HgSn2ZnTe4 (C2/m) by SOGGA -> V/N 27.0 Å³ per atom
AgPdSn (Pmc21), on the lattice of AgInSn by HISS (remark: doubtful: a control may not isolate what it is meant to, or may not be quite as described) -> average DOS within approximately ±0.4 eV of the Fermi level 0.346 states/eV per atom